First-principles data

compound & symmetry & method & result \\
\hline
Zn4FeSc & F-43m & r2SCAN meta-GGA & ω_p 2.18 eV; Fermi-surface rms average of v_F 2.57 ×10⁵ m/s; product of resistivity and mean free path 29.1 ×10⁻¹⁶ Ω m² \\
PtSc2P & Amm2 & r2SCAN meta-GGA & ω_p 3.45 eV; Fermi-surface rms average of v_F 4.84 ×10⁵ m/s; product of resistivity and mean free path 21.1 ×10⁻¹⁶ Ω m²; lowest plasma frequency ω_p 2.55 eV; max. plasma freq. 4.68 eV; resistivity–mean free path product along the best axis 13.0 ×10⁻¹⁶ Ω m² \\
Zr6ZnN3 & P21/m & r2SCAN meta-GGA & ω_p 2.35 eV; Fermi-surface rms average of v_F 2.72 ×10⁵ m/s; product of resistivity and mean free path 26.8 ×10⁻¹⁶ Ω m²; lowest plasma frequency ω_p 1.59 eV; max. plasma freq. 3.17 eV; resistivity–mean free path product along the best axis 16.0 ×10⁻¹⁶ Ω m² \\
Fe3GeC & Cmcm & r2SCAN meta-GGA & ω_p 2.06 eV; Fermi-surface rms average of v_F 2.19 ×10⁵ m/s; product of resistivity and mean free path 27.1 ×10⁻¹⁶ Ω m²; lowest plasma frequency ω_p 1.08 eV; max. plasma freq. 2.89 eV; resistivity–mean free path product along the best axis 13.8 ×10⁻¹⁶ Ω m² \\
Cu2CaGe & P63/mmc & r2SCAN meta-GGA & ω_p 5.10 eV; Fermi-surface rms average of v_F 7.66 ×10⁵ m/s; product of resistivity and mean free path 15.5 ×10⁻¹⁶ Ω m²; lowest plasma frequency ω_p 3.12 eV; max. plasma freq. 5.84 eV; resistivity–mean free path product along the best axis 12.4 ×10⁻¹⁶ Ω m² \\
Co2Mg2La3 & C2/m & r2SCAN meta-GGA & ω_p 2.01 eV; Fermi-surface rms average of v_F 2.28 ×10⁵ m/s; product of resistivity and mean free path 30.5 ×10⁻¹⁶ Ω m²; lowest plasma frequency ω_p 1.57 eV; max. plasma freq. 2.42 eV; resistivity–mean free path product along the best axis 23.5 ×10⁻¹⁶ Ω m² \\
NbZr3C4 & R-3m & r2SCAN meta-GGA & ω_p 4.09 eV; Fermi-surface rms average of v_F 5.62 ×10⁵ m/s; product of resistivity and mean free path 17.2 ×10⁻¹⁶ Ω m²; lowest plasma frequency ω_p 3.84 eV; max. plasma freq. 4.21 eV; resistivity–mean free path product along the best axis 16.3 ×10⁻¹⁶ Ω m² \\
Nb4ZnC2 & Cmcm & r2SCAN meta-GGA & ω_p 3.06 eV; Fermi-surface rms average of v_F 3.47 ×10⁵ m/s; product of resistivity and mean free path 20.0 ×10⁻¹⁶ Ω m²; lowest plasma frequency ω_p 1.70 eV; max. plasma freq. 4.13 eV; resistivity–mean free path product along the best axis 11.2 ×10⁻¹⁶ Ω m² \\
CrPd3Cu2 & Cmmm & r2SCAN meta-GGA & ω_p 2.91 eV; Fermi-surface rms average of v_F 2.92 ×10⁵ m/s; product of resistivity and mean free path 20.1 ×10⁻¹⁶ Ω m²; lowest plasma frequency ω_p 2.78 eV; max. plasma freq. 3.02 eV; resistivity–mean free path product along the best axis 19.4 ×10⁻¹⁶ Ω m² \\
CeAs2P3 & P21/m & r2SCAN meta-GGA & ω_p 0.42 eV; Fermi-surface rms average of v_F 1.96 ×10⁵ m/s; product of resistivity and mean free path 583 ×10⁻¹⁶ Ω m²; lowest plasma frequency ω_p 0.28 eV; max. plasma freq. 0.49 eV; resistivity–mean free path product along the best axis 457 ×10⁻¹⁶ Ω m² \\
Al3InPd4 & R-3m & r2SCAN meta-GGA & ω_p 7.47 eV; Fermi-surface rms average of v_F 10.3 ×10⁵ m/s; product of resistivity and mean free path 9.29 ×10⁻¹⁶ Ω m²; lowest plasma frequency ω_p 7.08 eV; max. plasma freq. 7.66 eV; resistivity–mean free path product along the best axis 8.95 ×10⁻¹⁶ Ω m² \\
Co4Ge5 & P21/m & r2SCAN meta-GGA & ω_p 2.76 eV; Fermi-surface rms average of v_F 4.26 ×10⁵ m/s; product of resistivity and mean free path 28.1 ×10⁻¹⁶ Ω m²; lowest plasma frequency ω_p 1.45 eV; max. plasma freq. 3.93 eV; resistivity–mean free path product along the best axis 14.1 ×10⁻¹⁶ Ω m² \\
PdMgP & P21/m & r2SCAN meta-GGA & ω_p 3.22 eV; Fermi-surface rms average of v_F 3.87 ×10⁵ m/s; product of resistivity and mean free path 19.4 ×10⁻¹⁶ Ω m²; lowest plasma frequency ω_p 2.35 eV; max. plasma freq. 4.40 eV; resistivity–mean free path product along the best axis 10.9 ×10⁻¹⁶ Ω m² \\
Sc4SiSeS2 & P2/m & r2SCAN meta-GGA & ω_p 4.10 eV; Fermi-surface rms average of v_F 5.82 ×10⁵ m/s; product of resistivity and mean free path 17.9 ×10⁻¹⁶ Ω m²; lowest plasma frequency ω_p 3.57 eV; max. plasma freq. 4.60 eV; resistivity–mean free path product along the best axis 15.2 ×10⁻¹⁶ Ω m² \\
Pt2AcSi2 & P4/nmm & r2SCAN meta-GGA & ω_p 4.59 eV; Fermi-surface rms average of v_F 5.50 ×10⁵ m/s; product of resistivity and mean free path 13.7 ×10⁻¹⁶ Ω m²; lowest plasma frequency ω_p 2.13 eV; max. plasma freq. 5.41 eV; resistivity–mean free path product along the best axis 9.90 ×10⁻¹⁶ Ω m² \\
MnNiCuSe4 & Imma & r2SCAN meta-GGA & ω_p 2.60 eV; Fermi-surface rms average of v_F 3.47 ×10⁵ m/s; product of resistivity and mean free path 26.9 ×10⁻¹⁶ Ω m²; lowest plasma frequency ω_p 2.53 eV; max. plasma freq. 2.67 eV; resistivity–mean free path product along the best axis 25.1 ×10⁻¹⁶ Ω m² \\
Ga2Fe3Mn & C2/c & r2SCAN meta-GGA & ω_p 4.60 eV; Fermi-surface rms average of v_F 5.21 ×10⁵ m/s; product of resistivity and mean free path 14.7 ×10⁻¹⁶ Ω m²; lowest plasma frequency ω_p 4.22 eV; max. plasma freq. 4.95 eV; resistivity–mean free path product along the best axis 12.9 ×10⁻¹⁶ Ω m² \\
SnSc5Ge2 & I4/mcm & r2SCAN meta-GGA & ω_p 1.68 eV; Fermi-surface rms average of v_F 1.74 ×10⁵ m/s; product of resistivity and mean free path 35.5 ×10⁻¹⁶ Ω m²; lowest plasma frequency ω_p 1.61 eV; max. plasma freq. 1.72 eV; resistivity–mean free path product along the best axis 35.3 ×10⁻¹⁶ Ω m² \\
AlGaLa2 & Amm2 & r2SCAN meta-GGA & ω_p 2.46 eV; Fermi-surface rms average of v_F 3.07 ×10⁵ m/s; product of resistivity and mean free path 28.7 ×10⁻¹⁶ Ω m²; lowest plasma frequency ω_p 2.07 eV; max. plasma freq. 2.86 eV; resistivity–mean free path product along the best axis 20.4 ×10⁻¹⁶ Ω m² \\
Ni7Ge4 & Imm2 & r2SCAN meta-GGA & ω_p 3.97 eV; Fermi-surface rms average of v_F 3.72 ×10⁵ m/s; product of resistivity and mean free path 12.5 ×10⁻¹⁶ Ω m²; lowest plasma frequency ω_p 3.21 eV; max. plasma freq. 5.07 eV; resistivity–mean free path product along the best axis 7.96 ×10⁻¹⁶ Ω m² \\
EuTiV2O8 & C2 & r2SCAN meta-GGA & ω_p 0.90 eV; Fermi-surface rms average of v_F 0.85 ×10⁵ m/s; product of resistivity and mean free path 85.9 ×10⁻¹⁶ Ω m²; lowest plasma frequency ω_p 0.25 eV; max. plasma freq. 1.18 eV; resistivity–mean free path product along the best axis 61.4 ×10⁻¹⁶ Ω m² \\
CuHfSiP & P4/nmm & r2SCAN meta-GGA & ω_p 3.53 eV; Fermi-surface rms average of v_F 7.24 ×10⁵ m/s; product of resistivity and mean free path 30.0 ×10⁻¹⁶ Ω m²; lowest plasma frequency ω_p 2.15 eV; max. plasma freq. 4.04 eV; resistivity–mean free path product along the best axis 23.9 ×10⁻¹⁶ Ω m² \\
Bi2NbHf6 & P-62m & r2SCAN meta-GGA & ω_p 2.05 eV; Fermi-surface rms average of v_F 2.15 ×10⁵ m/s; product of resistivity and mean free path 27.3 ×10⁻¹⁶ Ω m²; lowest plasma frequency ω_p 1.94 eV; max. plasma freq. 2.25 eV; resistivity–mean free path product along the best axis 23.0 ×10⁻¹⁶ Ω m² \\
LaMnAlGe2 & I-4m2 & r2SCAN meta-GGA & ω_p 1.30 eV; Fermi-surface rms average of v_F 2.84 ×10⁵ m/s; product of resistivity and mean free path 91.2 ×10⁻¹⁶ Ω m²; lowest plasma frequency ω_p 1.06 eV; max. plasma freq. 1.41 eV; resistivity–mean free path product along the best axis 73.2 ×10⁻¹⁶ Ω m² \\